Calculated properties

Task: estimate the DFT (PBE) result for PtNiGe2 [Pmc2_1, #26] (-2.4% (001) biaxial strain, out-of-plane dimension fixed).
Answer: mean nearest-neighbour distance 2.397 Å, shortest bond length from Ge to its first coordination sphere 2.376 Å and longest Ge–X distance (X = first-shell neighbor) 2.892 Å

Q: What does DFT (PBEsol) give for InAlN2 [P3m1, #156] (+2% (10-10) biaxial strain, out-of-plane dimension fixed)?
A: The mean nearest-neighbour distance is 1.976 Å, the shortest bond length from N to its first coordination sphere is 1.894 Å and the longest N–X distance (X = first-shell neighbor) is 2.217 Å.

Q: What does r2SCAN meta-GGA give for CsRbZrF6 [P-3m1, #164] (uniaxial strain ∥ [1-100]: +1.5%, transverse dimensions constant)?
A: The mean nearest-neighbour distance is 2.240 Å, the shortest bond length from Cs to its first coordination sphere is 3.018 Å and the longest Cs–X distance (X = first-shell neighbor) is 3.253 Å.

Q: What does DFT (PBE) give for ZrTiN2 [P4/mmm] (+3% uniaxial strain along [001], other dimensions held)?
A: The mean nearest-neighbour distance is 2.228 Å, the shortest bond length from Ti to its first coordination sphere is 2.228 Å and the longest Ti–X distance (X = first-shell neighbor) is 2.286 Å.

Task: estimate the DFT (PBEsol) result for Ti4HfCN4 [R3m, #160] (-2.25% (0001) biaxial strain, out-of-plane dimension fixed).
Answer: mean nearest-neighbour distance 2.102 Å, shortest bond length from Hf to its first coordination sphere 2.168 Å and longest Hf–X distance (X = first-shell neighbor) 2.175 Å

Task: estimate the r2SCAN meta-GGA result for Ni4GePt [P-6m2, #187] (keeping the Ni4GeSi lattice).
Answer: mean nearest-neighbour distance 2.325 Å and avg. NN distance at the Pt site (11 neighbors) 2.489 Å

Task: estimate the rev-vdW-DF2 result for Ge2SSe [Pmn21] (+2.4% biaxial strain in the (010) plane, other dimensions held).
Answer: mean nearest-neighbour distance 2.515 Å, shortest bond length from Se to its first coordination sphere 2.590 Å and longest Se–X distance (X = first-shell neighbor) 2.607 Å

Task: estimate the DFT (PBEsol) result for NaAg2BiTe4 [I-42m] (on the lattice of NaAg2SbTe4).
Answer: mean nearest-neighbour distance 2.769 Å and avg. NN distance at the Bi site (4 neighbors) 2.868 Å

Q: What does DFT (PBE) give for PtCuAl3 [P3m1] (+2% biaxial strain in the (0001) plane, other dimensions held)?
A: The mean nearest-neighbour distance is 2.507 Å, the shortest bond length from Al to its first coordination sphere is 2.468 Å and the longest Al–X distance (X = first-shell neighbor) is 3.161 Å.

Task: estimate the DFT (PBE) result for Mg7ZnO8 [P2/m, #10] (+3% (010) biaxial strain, out-of-plane dimension fixed).
Answer: mean nearest-neighbour distance 2.158 Å, shortest bond length from O to its first coordination sphere 2.145 Å and longest O–X distance (X = first-shell neighbor) 2.224 Å

Q: What does DFT (PBEsol) give for CdMg2ZnO4 [Pm, #6] (shear strain of +3.38% between the [010] and [001] directions)?
A: The mean nearest-neighbour distance is 1.989 Å, the shortest bond length from O to its first coordination sphere is 1.929 Å and the longest O–X distance (X = first-shell neighbor) is 2.213 Å.

Q: What does DFT (PBEsol) give for Ga2S2Te [I4/mmm, #139] (keeping the In2S2Te lattice)?
A: The mean nearest-neighbour distance is 2.795 Å and the avg. NN distance at the Ga site (5 neighbors) is 2.667 Å.

Task: estimate the DFT (PBEsol) result for a 2D slab of Ga2Sb2S3Te3.
Answer: mean nearest-neighbour distance 2.454 Å, thickness d from the bottommost to the topmost atom 7.844 Å, lattice parameter a 3.969 Å, lattice constant b 6.413 Å and avg. NN distance at the Ga site (6 neighbors) 2.810 Å

Task: estimate the DFT (PBEsol) result for CuMnSb [I-4m2, #119] (uniaxial strain ∥ [001]: +2%, transverse dimensions constant).
Answer: mean nearest-neighbour distance 2.607 Å, shortest bond length from Sb to its first coordination sphere 2.607 Å and longest Sb–X distance (X = first-shell neighbor) 2.607 Å

Task: estimate the PBE+D3(BJ) result for SnSSe [P3m1] (on the lattice of MoSSe).
Answer: mean nearest-neighbour distance 2.655 Å and avg. NN distance at the Sn site (6 neighbors) 2.703 Å

Q: What does DFT (PBE) give for Al2InGaO6 [P-3m1, #164] (+1.6% (0001) biaxial strain, out-of-plane dimension fixed)?
A: The mean nearest-neighbour distance is 1.952 Å, the shortest bond length from Ga to its first coordination sphere is 2.110 Å and the longest Ga–X distance (X = first-shell neighbor) is 2.110 Å.